{"compound": "Si(100)-(2×1), with one OH and one H on each dimer, and every OH on the same side of the row", "system": "surface Si atom (bonded to O and 2 Si, and to O of the adsorbate; 1.4 Å below the adsorbate-free surface's top heavy atom) beside reacted butanal (inserted into a surface Si-Si bond), coverage 0.85 per nm²", "method": "HSE06 ΔSCF on r2SCAN+rVV10 geometries", "remark": "other products may be lower", "Si 2p3/2 binding energy (referenced to the vacuum level of the adsorbate-free surface, calibrated to one measured line) [eV]": 105.28, "Si 2p3/2 core-level shift with respect to the substrate line [eV]": 1.59}
{"compound": "hydroxylated α-cristobalite SiO2(101) (single silanols, 4.9 OH/nm²)", "system": "Si atom (in Cl2Si; bonded to 2 Cl, and to O and Si of the surface) of reacted SiCl2 (turned into Cl2HOSi (with OH from the slab, on Si)), coverage 0.61 × 10¹⁴ cm⁻²", "method": "r2SCAN ΔSCF on r2SCAN+rVV10 geometries", "remark": "its lab check passed, but had no case like this; other products may be lower", "Si 2p3/2 binding energy (referenced to the vacuum level of the adsorbate-free surface, calibrated to one measured line) [eV]": 108.13, "Si 2p3/2 core-level shift with respect to the substrate line [eV]": -0.51, "initial-state contribution to the Si 2p3/2 core-level shift relative to the substrate peak [eV]": 0.06, "relaxation contribution to the Si 2p3/2 chemical shift with respect to the substrate peak [eV]": -0.57}